Calculated properties

formula & space group & case & method & remark & result \\
\hline
low-density amorphous InGaZnO$_4$ (4.75 g/cm³) & - & H atom (neighbours Ga at 1.59 Å (which has 3 O), In at 2.25 Å (4 O); nearest O at 2.66 and 2.77 Å) at an O vacancy holding one H (charge 0; as H on metal; the missing O was bonded to 2 In and 1 Ga; nearest metals Ga at 1.6 Å, In at 2.3 Å, In at 3.2 Å, Ga at 3.3 Å and In at 3.6 Å) & r2SCAN & a learned potential made the glass; this form is never the stable one in HSE06 & net s spin on the atom (in its PAW sphere) 0.002 electrons \\
5-layer stack of GaSe in AbbA BccB AbbA BccB AbbA stacking & - & bottom-up stacking notation, uppercase anions & rev-vdW-DF2 with spin-orbit coupling & not checked against measurements & mean electrostatic potential at layer 2's atoms minus layer 1's (from the bottom) -13.2 mV; mean electrostatic potential at layer 3's atoms minus layer 2's (from the bottom) 27.6 mV; mean electrostatic potential at layer 4's atoms minus layer 3's (from the bottom) -27.6 mV; mean electrostatic potential at layer 5's atoms minus layer 4's (from the bottom) 13.2 mV \\
(101)-oriented SiO$_2$ in the α-cristobalite phase with a surface NH$_2$ concentration of 4.9/nm² & - & reaction N-H* + AlCl3 → N-AlCl2* + HCl (first ligand exchange), 1.63 nm² supercell & rev-vdW-DF2//r2SCAN+rVV10 & not checked against measurements; the surface is metastable, as it has a lower form & adsorption energy before reaction (negative if bound) -2.15 eV; reaction energy (from the separated reactants to the separated products) -0.77 eV; reaction energy (from the separated reactants to the separated products, at the best site found) -0.83 eV; reaction energy (from the separated reactants to the adsorbed products, before desorption) -1.25 eV; desorption energy of the gaseous product 0.48 eV \\
gas-phase reaction In(dmp)3 → In(dmp)2 + dmp & - & dmp: 3-dimethylaminopropyl & a collision-limit estimate on ωB97M-V//PBE0-D3(BJ) & not checked against measurements & log10 of an upper bound on the high-pressure rate constant in s⁻¹ (200 °C) -8.7; log10 of an upper bound on the high-pressure rate constant in s⁻¹ (300 °C) -3.3; log10 of an upper bound on the high-pressure rate constant in s⁻¹ (400 °C) 0.5 \\
transition state of the gas-phase oxidative addition Pt(CH3)2(cod) + H2O → PtH(CH3)2(cod)(OH) & - & singlet path; cod: 1,5-cyclooctadiene & ωB97X-D3(BJ) & - & O-H distance (breaking bond) 1.49 Å; O-H Mayer bond order (breaking bond) 0.29; Pt-O distance (forming bond) 2.17 Å; Pt-O Mayer bond order (forming bond) 0.49; Pt-H distance (forming bond) 1.57 Å; Pt-H Mayer bond order (forming bond) 0.69 \\
reaction (Cp)* → cyclo[CCHCHCHCH]* + H* on Si-terminated ZrSi2(021) (axes c < a < b) & - & - & RPBE//rev-vdW-DF2 & - & activation barrier from the adsorbed reactant 0.96 eV \\
C on Si's site near the interface of nitrided SiO2 on 4H-SiC(11-20) & - & in 4H-SiC, 3.7 Å from interface 2, site coordinated by 4 C & HSE06 & one site in one model; one charge is only metastable; this method missed its lab check; includes rebonding & vertical level above valence band of 4H-SiC (charge +1 to 0) 1.33 eV; relaxation energy after the vertical transition (charge +1 to 0) 1.41 eV; mass-weighted displacement ΔQ between the charge states (+1/0) 4.3 amu^½ Å \\
the aqueous conversion of [Mn(C6H4O2)(H2O)4] (octahedral, sextet, ligand bound by 2 phenolic O) to [Mn(C6H5O2)(OH)(H2O)2] (trigonal bipyramidal, sextet, ligand bound by 1 phenolic O and 1 phenolic OH, protonated at coordinated phenolic O) & - & balanced by liquid water; ligand, in any protonation state: catecholate & r2SCAN-D4/SMD//B3LYP-D4 with no outer waters & not checked against measurements & standard Gibbs energy change at 25 °C 22.7 kJ/mol \\
aqueous reaction H3PO4 + H8O7Si5 (SMILES O[Si]12O[SiH2]O[SiH](O[SiH2]O1)O[SiH2]O2) → H11O11PSi5 (SMILES O=P(O)(O)O[Si]1(O)O[SiH2]O[SiH](O[SiH2]O)O[SiH2]O1) & - & solutes in molecular (undissociated) form, 1 M in pure water, implicit solvation only & ωB97M-V/SMD//B3LYP-D4 & checked against only a few measurements & Gibbs energy of reaction at 25 °C 17.3 kJ/mol; electronic energy of reaction -40.1 kJ/mol \\
BN & F-43m & interstitial Na, charge +1, no free-carrier scattering, 1e20 defects/cm³ & PBEsol (partly with r2SCAN force constants) + T-matrix and Boltzmann transport & the same calculation in r2SCAN missed its lab check on dopants that give free carriers; the defect's scattering is probably a little low & mean phonon-defect scattering rate from the force-constant change alone (3 THz) 0.62 ns⁻¹; mean phonon-defect scattering rate from the force-constant change alone (4 THz) 2.1 ns⁻¹; mean phonon-defect scattering rate from the force-constant change alone (6 THz) 13 ns⁻¹; mean phonon-defect scattering rate from the force-constant change alone (8 THz) 48 ns⁻¹; mean phonon-defect scattering rate from the force-constant change alone (12 THz) 200 ns⁻¹; mean phonon-defect scattering rate from the force-constant change alone (16 THz) 210 ns⁻¹ \\
gaseous Ru(MeCp)H & - & name: hydrido(methylcyclopentadienyl)ruthenium & ωB97M-V//ωB97X-D3(BJ) & a ground state's spin is unsure & Ru 4d share of the extra electron's orbital in the relaxed anion 66 %; C 2p share of the extra electron's orbital in the relaxed anion 28 %; share of the extra electron's orbital in the relaxed anion that lies outside the free atoms' occupied shells 6 %; root-mean-square radius of the extra electron's orbital in the relaxed anion 1.8 Å \\
reaction Ti(C6H6)2* → Ti(cyclo[CCHCHCHCHCH])(C6H6)* + H* on Al-terminated Al3Ti(110) & - & - & harmonic transition-state theory on r2SCAN+rVV10//rev-vdW-DF2 & the same calculation in rev-vdW-DF2 missed its lab check on barriers; may include the slab's own magnetism; the barrier may be too low, as DFT didn't follow the whole path & log10 of the forward rate constant in s⁻¹ (200 °C) 6.5; log10 of the forward rate constant in s⁻¹ (300 °C) 7.5; log10 of the forward rate constant in s⁻¹ (400 °C) 8.2; log10 of the backward rate constant in s⁻¹ (300 °C, per site at unit coverages) 2.6; log10 of the reaction probability per collision from the gas (300 °C) -3.0 \\
Ni monomer on W(100) & - & - & RPBE & the same calculation in r2SCAN+rVV10 missed its lab check on metal adatoms & adsorption energy from the free atom (negative if bound) -4.581 eV \\
gas-phase ion-pair formation e⁻ + BMe2(OEt) → BMe(OEt)⁺ + CH3⁻ + e⁻ & - & - & B2GP-PLYP-D3(BJ)//ωB97X-D3(BJ) & not checked against measurements & thermochemical threshold energy at 0 K 9.81 eV \\
gas-phase ion-pair formation e⁻ + EtCp → C7H8⁺ (SMILES CCC1=CC=C[C]1) + H⁻ + e⁻ & - & parent molecule: ethylcyclopentadienyl radical & r2SCAN-D4//ωB97X-D3(BJ) & not checked against measurements; a ground state's spin is unsure & thermochemical threshold energy at 0 K 11.89 eV \\
HfO$_2$($\bar{1}$11) (monoclinic, fluorinated, F coverage 18.3 nm⁻²) & - & C atom (bonded to O and Mo; one of 6 alike) of intact adsorbed Mo(CO)6, surface coverage 0.76 nm⁻² & HSE06 ΔSCF on r2SCAN+rVV10 geometries & its lab check passed, but had no case like this; the surface is metastable, as it has a lower form; a bond of the surface opens & core-level C 1s binding energy (from the vacuum level of the adsorbate-free surface, calibrated to one measured line) 293.67 eV \\
interstitial H$_2$ molecule in a-GaZnO with Ga:Zn = 5:1 & - & mean over sites beside voids & DD-PBE0 + transition-state theory with r2SCAN prefactors & a learned potential made the glass; not checked against measurements & log10 of the lowest-barrier hop's rate per second (charge 0, from H2 to one H on metal and a hydroxyl, at 100 °C) 0.3; log10 of the lowest-barrier hop's rate per second (charge 0, from H2 to one H on metal and a hydroxyl, at 250 °C) 3.6; log10 of the lowest-barrier hop's rate per second (charge 0, from H2 to one H on metal and a hydroxyl, at 400 °C) 5.4 \\
ordered GeSe$_{0.75}$S$_{0.25}$ & P$\bar{1}$ & substitutional B on the S site, alloy with an ordered atomic arrangement & DD-RSH-CAM & - & transition level above valence band (+1/-1) 0.36 eV; transition level below conduction band (+1/-1) 1.06 eV; transition level above valence band (-1/-2) 0.73 eV; transition level below conduction band (-1/-2) 0.69 eV; transition level above valence band (-2/-3) 0.97 eV; transition level below conduction band (-2/-3) 0.45 eV \\
reaction RuCp2* + H* → Ru(Cp)* + CpH* on Ru(10-15) & - & - & harmonic transition-state theory on optB88-vdW//rev-vdW-DF2 & the same calculation in rev-vdW-DF2 missed its lab check on barriers; only an estimate, as no saddle converged & log10 of the forward rate constant in s⁻¹ (200 °C, per site at unit coverages) -1.5; log10 of the forward rate constant in s⁻¹ (300 °C, per site at unit coverages) 1.2; log10 of the forward rate constant in s⁻¹ (400 °C, per site at unit coverages) 3.0; log10 of the backward rate constant in s⁻¹ (300 °C, per site at unit coverages) -8.2 \\
4H-SiC & P6$_3$mc & substitutional Pb on the C site, Wyckoff 2b site with 4 Si neighbours, mean distance 1.88 Å, under the most favourable growth conditions, Δμ_Pb = 0 eV and Δμ_C = -0.59 eV relative to the elemental phases & r2SCAN with HSE06 band edges & not converged with the cell's size; an unsure finite-size correction; not checked against measurements & formation energy with Fermi level at valence band top (charge +3) 6.80 eV \\
NH$_2$OH + Si(OH)$_3$(SiH$_3$) → Si(OH)$_3$(ONH$_2$) + SiH$_4$ (in water) & - & solutes in molecular (undissociated) form, 1 M in pure water, implicit solvation only & r2SCAN-D4/SMD//B3LYP-D4 & checked against only a few measurements & Gibbs energy of reaction at 25 °C -110.6 kJ/mol \\
adsorbed Mo(C$_6$H$_6$)(CO)$_3$ on Mo(110) & - & - & optB88-vdW//rev-vdW-DF2 & the same calculation in rev-vdW-DF2 missed its lab check on binding energies & harmonic free energy of adsorption at 10 Pa (200 °C) -3.51 eV; harmonic free energy of adsorption at 10 Pa (300 °C) -3.17 eV; harmonic free energy of adsorption at 10 Pa (400 °C) -2.84 eV \\
zinc-blende GaAs & F-43m & N on As's site next to a vacancy of Ga, charge -2, spin 1/2, about C1 symmetry, nucleus: Ga with 4 As at 2.47 to 2.50 Å, 5.77 Å from the atom with the most spin & r2SCAN on HSE06 geometries & - & net spin on the atom (in its Voronoi cell) 0.034 electrons \\
gas-phase reaction Si(NHiPr)(OMe)3 → Si(NH2)(OMe)3 + propene & - & - & transition-state theory on ωB97M(2)//PBE0-D3(BJ) & not checked against measurements & log10 of the high-pressure rate constant in s⁻¹ (200 °C) -20.7; log10 of the high-pressure rate constant in s⁻¹ (300 °C) -14.8; log10 of the high-pressure rate constant in s⁻¹ (400 °C) -10.6 \\